Computed values

RbMgCrBr$_6$ (P312) by DFT-HSE06 → ΔE$_f$ -1.51 eV/atom
Ti$_2$NiLi$_5$ (I4/mmm) by AM05 (remark: doubtful: it includes the strain energy of another functional's geometry) → ΔE$_f$ 0.30 eV/atom
ZrTaCoNi$_3$ (Cm), 33% unlike-species pairs, Cm ordering by DFT-r2SCAN → ΔE$_f$ -0.23 eV/atom
MoNi3 (P63/mmc) by MACE-MPA-0 (machine-learned potential) → ΔE$_f$ -0.05 eV/atom
ordered ZnS$_{0.25}$Te$_{0.75}$ (P3m1) by GAM → ΔE$_f$ -0.35 eV/atom
Ba$_2$PtCu (P2$_1$/m) by OFR2 → ΔE$_f$ -0.45 eV/atom
SrLaF$_5$ (P4/mmm) by SevenNet-0+D3(BJ) (machine-learned potential) → ΔE$_f$ -4.02 eV/atom
Ir$_2$B$_3$ (P6$_3$/mmc) by r2SCAN+rVV10 → ΔE$_f$ -0.14 eV/atom
Ni$_7$Cu$_2$ (P$\bar{6}$2m) by SCAN+rVV10 (remark: doubtful: it includes the strain energy of another functional's geometry) → ΔE$_f$ 0.09 eV/atom
Ga$_2$AlP$_3$ (Cm), 44% unlike-species pairs, Cm ordering by PBEsol+D3(BJ) → ΔE$_f$ -0.39 eV/atom
CoNi$_5$Si$_3$ (Amm2) by DFT-HSE06 (remark: doubtful: it includes the strain energy of another functional's geometry) → ΔE$_f$ -0.46 eV/atom
ZrPd$_3$Ge$_4$ (Pm) by DFT-PBEsol → ΔE$_f$ -0.44 eV/atom